First-principles data

r²SCAN run on Zr3Rh2IrAl3 in P-62m (remark: metallic, and in good metals electrons carry most of the heat) finished: bulk over shear modulus = 3.99, longitudinal sound speed = 5.22 km/s, transverse sound speed = 2.26 km/s, mean sound speed = 2.55 km/s, Debye temperature = 294 K, minimum lattice thermal conductivity = 0.81 W/(m K)
r²SCAN run on Ti2Ni4GaAl in P4/mmm (remark: metallic, and in good metals electrons carry most of the heat) finished: bulk over shear modulus = 2.85, longitudinal sound speed = 6.15 km/s, transverse sound speed = 3.01 km/s, mean sound speed = 3.38 km/s, Debye temperature = 434 K, minimum lattice thermal conductivity = 1.3 W/(m K)
r²SCAN run on YMn3Ni2 in Cmmm (remark: metallic, and in good metals electrons carry most of the heat) finished: bulk over shear modulus = 1.77, longitudinal sound speed = 5.10 km/s, transverse sound speed = 2.89 km/s, mean sound speed = 3.22 km/s, Debye temperature = 383 K, minimum lattice thermal conductivity = 0.97 W/(m K)
r²SCAN run on MoCr4Al in F-43m (remark: metallic, and in good metals electrons carry most of the heat) finished: bulk over shear modulus = 2.26, longitudinal sound speed = 7.26 km/s, transverse sound speed = 3.83 km/s, mean sound speed = 4.28 km/s, Debye temperature = 547 K, minimum lattice thermal conductivity = 1.5 W/(m K)
r²SCAN run on Pt2Ag5 in C2/m (remark: metallic, and in good metals electrons carry most of the heat) finished: bulk over shear modulus = 3.47, longitudinal sound speed = 3.79 km/s, transverse sound speed = 1.73 km/s, mean sound speed = 1.95 km/s, Debye temperature = 228 K, minimum lattice thermal conductivity = 0.62 W/(m K)
r2SCAN+rVV10 run on C14H14OSe in P-1 finished: bulk over shear modulus = 2.22, longitudinal sound speed = 3.50 km/s, transverse sound speed = 1.86 km/s, mean sound speed = 2.07 km/s, Debye temperature = 291 K, minimum lattice thermal conductivity = 0.89 W/(m K)
r²SCAN run on Y3Cu2Al in P4/mmm (remark: metallic, and in good metals electrons carry most of the heat) finished: bulk over shear modulus = 1.90, longitudinal sound speed = 4.75 km/s, transverse sound speed = 2.64 km/s, mean sound speed = 2.94 km/s, Debye temperature = 314 K, minimum lattice thermal conductivity = 0.72 W/(m K)
r²SCAN run on Y2Cu2Al3 in C2/m (remark: metallic, and in good metals electrons carry most of the heat) finished: bulk over shear modulus = 1.81, longitudinal sound speed = 5.65 km/s, transverse sound speed = 3.19 km/s, mean sound speed = 3.54 km/s, Debye temperature = 398 K, minimum lattice thermal conductivity = 0.95 W/(m K)
r²SCAN run on ordered In0.5Al0.5F3 in P-31c finished: bulk over shear modulus = 1.15, longitudinal sound speed = 4.79 km/s, transverse sound speed = 3.04 km/s, mean sound speed = 3.34 km/s, Debye temperature = 435 K, minimum lattice thermal conductivity = 1.2 W/(m K)
r²SCAN run on spinel Na2MoO4 finished: bulk over shear modulus = 1.79, longitudinal sound speed = 5.34 km/s, transverse sound speed = 3.02 km/s, mean sound speed = 3.36 km/s, Debye temperature = 422 K, minimum lattice thermal conductivity = 1.1 W/(m K)
r²SCAN run on Na3Cd2SbO6 in C2/m finished: bulk over shear modulus = 1.86, longitudinal sound speed = 5.32 km/s, transverse sound speed = 2.98 km/s, mean sound speed = 3.31 km/s, Debye temperature = 424 K, minimum lattice thermal conductivity = 1.2 W/(m K)
r²SCAN run on Y2Ag in Cmcm (remark: metallic, and in good metals electrons carry most of the heat) finished: bulk over shear modulus = 1.88, longitudinal sound speed = 4.04 km/s, transverse sound speed = 2.25 km/s, mean sound speed = 2.51 km/s, Debye temperature = 249 K, minimum lattice thermal conductivity = 0.53 W/(m K)
r2SCAN+rVV10 run on Sr2GaSnBi in Pmmn (remark: metallic, and in good metals electrons carry most of the heat) finished: bulk over shear modulus = 2.14, longitudinal sound speed = 3.16 km/s, transverse sound speed = 1.70 km/s, mean sound speed = 1.90 km/s, Debye temperature = 176 K, minimum lattice thermal conductivity = 0.36 W/(m K)
r²SCAN run on HfCoP in Pnma (remark: metallic, and in good metals electrons carry most of the heat) finished: bulk over shear modulus = 1.67, longitudinal sound speed = 5.97 km/s, transverse sound speed = 3.44 km/s, mean sound speed = 3.82 km/s, Debye temperature = 479 K, minimum lattice thermal conductivity = 1.3 W/(m K)
r2SCAN+rVV10 run on C9H11Cl2NO2 in C2/m finished: bulk over shear modulus = 1.95, longitudinal sound speed = 3.46 km/s, transverse sound speed = 1.91 km/s, mean sound speed = 2.13 km/s, Debye temperature = 301 K, minimum lattice thermal conductivity = 0.92 W/(m K)
r²SCAN run on tetragonal Ba2YCu3O6 finished: bulk over shear modulus = 2.22, longitudinal sound speed = 5.25 km/s, transverse sound speed = 2.78 km/s, mean sound speed = 3.11 km/s, Debye temperature = 379 K, minimum lattice thermal conductivity = 1.0 W/(m K)
r²SCAN run on HfMnRuRh in F-43m (remark: metallic, and in good metals electrons carry most of the heat) finished: bulk over shear modulus = 2.17, longitudinal sound speed = 5.13 km/s, transverse sound speed = 2.74 km/s, mean sound speed = 3.06 km/s, Debye temperature = 365 K, minimum lattice thermal conductivity = 0.95 W/(m K)
r²SCAN run on TaIrCu in Imm2 (remark: metallic, and in good metals electrons carry most of the heat) finished: bulk over shear modulus = 2.64, longitudinal sound speed = 4.80 km/s, transverse sound speed = 2.41 km/s, mean sound speed = 2.70 km/s, Debye temperature = 330 K, minimum lattice thermal conductivity = 0.90 W/(m K)
r2SCAN+U run on marinite Li2Mn(SO4)2 finished: bulk over shear modulus = 1.84, longitudinal sound speed = 5.50 km/s, transverse sound speed = 3.09 km/s, mean sound speed = 3.44 km/s, Debye temperature = 445 K, minimum lattice thermal conductivity = 1.2 W/(m K)
r2SCAN+rVV10 run on CdI2-type ZrSe2 finished: bulk over shear modulus = 1.43, longitudinal sound speed = 3.51 km/s, transverse sound speed = 2.11 km/s, mean sound speed = 2.34 km/s, Debye temperature = 236 K, minimum lattice thermal conductivity = 0.50 W/(m K)
r²SCAN run on TaNbPd2B2 in Amm2 (remark: metallic, and in good metals electrons carry most of the heat) finished: bulk over shear modulus = 2.01, longitudinal sound speed = 6.05 km/s, transverse sound speed = 3.31 km/s, mean sound speed = 3.69 km/s, Debye temperature = 475 K, minimum lattice thermal conductivity = 1.3 W/(m K)
r²SCAN run on melilite-type Sr2ZnGe2OS6 finished: bulk over shear modulus = 1.94, longitudinal sound speed = 4.84 km/s, transverse sound speed = 2.67 km/s, mean sound speed = 2.98 km/s, Debye temperature = 312 K, minimum lattice thermal conductivity = 0.70 W/(m K)
r2SCAN+rVV10 run on Cs4Fe2S5 in P-1 finished: bulk over shear modulus = 2.20, longitudinal sound speed = 2.92 km/s, transverse sound speed = 1.55 km/s, mean sound speed = 1.73 km/s, Debye temperature = 164 K, minimum lattice thermal conductivity = 0.34 W/(m K)
r²SCAN run on Sr3YRhO6 in R-3c finished: bulk over shear modulus = 1.81, longitudinal sound speed = 5.93 km/s, transverse sound speed = 3.34 km/s, mean sound speed = 3.72 km/s, Debye temperature = 457 K, minimum lattice thermal conductivity = 1.2 W/(m K)
r²SCAN run on type-I clathrate NaBa3Si23 (remark: metallic, and in good metals electrons carry most of the heat) finished: bulk over shear modulus = 1.61, longitudinal sound speed = 6.82 km/s, transverse sound speed = 3.97 km/s, mean sound speed = 4.41 km/s, Debye temperature = 482 K, minimum lattice thermal conductivity = 1.1 W/(m K)
r²SCAN run on beta-LiAl (remark: metallic, and in good metals electrons carry most of the heat) finished: bulk over shear modulus = 1.23, longitudinal sound speed = 7.72 km/s, transverse sound speed = 4.82 km/s, mean sound speed = 5.31 km/s, Debye temperature = 628 K, minimum lattice thermal conductivity = 1.5 W/(m K)
r2SCAN+U run on Fe2Sc2O7 in Fd-3m (remark: metallic, and in good metals electrons carry most of the heat) finished: bulk over shear modulus = 2.87, longitudinal sound speed = 8.10 km/s, transverse sound speed = 3.95 km/s, mean sound speed = 4.44 km/s, Debye temperature = 607 K, minimum lattice thermal conductivity = 1.9 W/(m K)
r²SCAN run on TiPtGa2 in P4/mmm (remark: metallic, and in good metals electrons carry most of the heat) finished: bulk over shear modulus = 2.51, longitudinal sound speed = 4.79 km/s, transverse sound speed = 2.44 km/s, mean sound speed = 2.74 km/s, Debye temperature = 330 K, minimum lattice thermal conductivity = 0.88 W/(m K)
r2SCAN+rVV10 run on InBi2 in P6/mmm (remark: metallic, and in good metals electrons carry most of the heat) finished: bulk over shear modulus = 6.30, longitudinal sound speed = 2.46 km/s, transverse sound speed = 0.89 km/s, mean sound speed = 1.01 km/s, Debye temperature = 96 K, minimum lattice thermal conductivity = 0.24 W/(m K)
r2SCAN+U run on SrMn3(PO4)3 in Imma finished: bulk over shear modulus = 2.14, longitudinal sound speed = 6.78 km/s, transverse sound speed = 3.64 km/s, mean sound speed = 4.07 km/s, Debye temperature = 521 K, minimum lattice thermal conductivity = 1.5 W/(m K)
r²SCAN run on ScZrCo2 in P4/mmm (remark: metallic, and in good metals electrons carry most of the heat) finished: bulk over shear modulus = 1.70, longitudinal sound speed = 5.73 km/s, transverse sound speed = 3.29 km/s, mean sound speed = 3.66 km/s, Debye temperature = 432 K, minimum lattice thermal conductivity = 1.1 W/(m K)
r²SCAN run on CuPdO2 in Pmna finished: bulk over shear modulus = 4.20, longitudinal sound speed = 5.62 km/s, transverse sound speed = 2.39 km/s, mean sound speed = 2.70 km/s, Debye temperature = 356 K, minimum lattice thermal conductivity = 1.1 W/(m K)